Formula & Space group & Case & Method & Remark & Result \\
\hline
dinickel germanide (Ni$_{2}$Ge) & Pnma, #62 & - & r²SCAN & - & density of states within about 0.4 eV of the Fermi level 0.436 states/eV per atom \\
Ti$_{4}$CoNi$_{3}$Si$_{4}$ & Pm, #6 & - & GGA-PBEsol & - & density of states within about 0.4 eV of the Fermi level 0.660 states/eV per atom \\
ZrPt5Co2 & I4/mmm & spins alternating (001) planes & HSE & - & density of states within about 0.4 eV of the Fermi level 0.293 states/eV per atom; largest spin moment on one atom 2.494 μB; energy relative to the ferromagnetic start -29.14 meV per Co atom \\
YZrTiNi9 & R3m & -2% biaxial strain in the (0001) plane & r²SCAN & - & density of states within about 0.4 eV of the Fermi level 1.001 states/eV per atom; energy relative to the unstrained cell 11.57 meV/atom; mean in-plane stress, positive in tension -7.509 GPa \\
Sc6Zr3SO2 & C2/m & +6.75% shear strain between [001] and [010] & TASK & - & density of states within about 0.4 eV of the Fermi level 0.732 states/eV per atom \\
Hf$_{4}$Ag$_{3}$AuCu$_{16}$ & P$\bar{4}$3m, #215 & at 4.5 gigapascals & r²SCAN & - & density of states within about 0.4 eV of the Fermi level 0.413 states/eV per atom \\
Hf$_{3}$CN$_{2}$ & C2/m, #12 & C2/m ordering, 50% unlike pairs & WC & - & density of states within about 0.4 eV of the Fermi level 0.262 states/eV per atom \\
Fe$_{2}$Co$_{9}$Pd & P3m1, #156 & uniaxial [0001] strain of +2% & MS-PBEl & - & density of states within about 0.4 eV of the Fermi level 0.755 states/eV per atom; spin polarisation near the Fermi level -58.94 %; largest spin moment on one atom 2.735 μB \\
W$_{2}$MnPtNi$_{2}$ & P4mm, #99 & - & HSE & - & density of states within about 0.4 eV of the Fermi level 0.518 states/eV per atom; largest spin moment on one atom 3.955 μB \\
Mn$_{5}$Sn$_{6}$ & Immm, #71 & - & TASK & not the ground state & density of states within about 0.4 eV of the Fermi level 0.573 states/eV per atom; spin polarisation near the Fermi level -38.15 %; largest spin moment on one atom 3.832 μB \\
Ti$_{2}$Te & C2/m, #12 & - & GGA-PBEsol & - & density of states within about 0.4 eV of the Fermi level 0.981 states/eV per atom \\
Hf$_{4}$CN$_{2}$ & P1, #1 & P1 ordering, 25% unlike pairs & optPBE-vdW & - & density of states within about 0.4 eV of the Fermi level 0.298 states/eV per atom \\
NbW$_{3}$Se$_{5}$Te$_{3}$ & P3m1, #156 & uniaxial [0001] strain of -1.5% & rVV10 & - & density of states within about 0.4 eV of the Fermi level 0.276 states/eV per atom; energy relative to the unstrained cell 0.939 meV/atom; uniaxial stress, positive in tension -0.915 GPa \\
Sn6Ge5Si & P3m1 & -0.8% biaxial strain in the (0001) plane & HSE & - & density of states within about 0.4 eV of the Fermi level 0.115 states/eV per atom \\
Sn$_{5}$S$_{7}$ & P$\bar{3}$m1, #164 & - & rev-vdW-DF2 & - & density of states within about 0.4 eV of the Fermi level 0.422 states/eV per atom \\
ordered PtSe$_{1.8}$Te$_{0.2}$ & Cm, #8 & - & DFT-LDA & - & density of states within about 0.4 eV of the Fermi level 0.302 states/eV per atom \\
Ni$_{6}$CuAgGa$_{4}$ & I4/mmm, #139 & biaxially strained by +3% in the (100) plane & r²SCAN & - & density of states within about 0.4 eV of the Fermi level 0.491 states/eV per atom; energy relative to the unstrained cell 16.63 meV/atom; mean in-plane stress, positive in tension 6.829 GPa \\
ordered MoReS$_{0.5}$Se$_{3.5}$ & Cm, #8 & +1.6% [001] uniaxial strain, lateral dimensions fixed & r²SCAN+D3(BJ) & - & density of states within about 0.4 eV of the Fermi level 0.182 states/eV per atom; energy relative to the unstrained cell 2.425 meV/atom; uniaxial stress, positive in tension 2.469 GPa \\
Mg2Pd5Ag3Au2 & Cm & at 5 GPa & r²SCAN & - & density of states within about 0.4 eV of the Fermi level 0.327 states/eV per atom \\
NbMo2CrN4 & P3m1 & P3m1 order with 14% unlike pairs & GGA-PBEsol & - & density of states within about 0.4 eV of the Fermi level 0.545 states/eV per atom; energy relative to the P3m1 order with 9% unlike pairs -3.363 meV/atom \\
Ni$_{13}$Co$_{2}$ & C2/m, #12 & in the Fe$_{13}$Co$_{2}$ lattice & GGA-PBEsol & - & density of states within about 0.4 eV of the Fermi level 1.821 states/eV per atom; spin polarisation near the Fermi level -63.03 %; largest spin moment on one atom 1.928 μB \\
ScTi$_{3}$Bi$_{2}$P$_{2}$ & P$\bar{6}$m2, #187 & P3m1 ordering, 28% unlike pairs & rMS-RPBEl & doubtful: a label or description may not fit the structure that was computed & density of states within about 0.4 eV of the Fermi level 0.619 states/eV per atom \\
TaSn$_{3}$SSe$_{7}$ & P3m1, #156 & biaxially strained by +1% in the (0001) plane & HSE06+D3(BJ) & - & density of states within about 0.4 eV of the Fermi level 0.164 states/eV per atom; energy relative to the unstrained cell 2.221 meV/atom; mean in-plane stress, positive in tension 1.509 GPa \\
HfScIr$_{2}$ & Pm$\bar{3}$m, #221 & - & DFT-LDA & - & density of states within about 0.4 eV of the Fermi level 0.708 states/eV per atom \\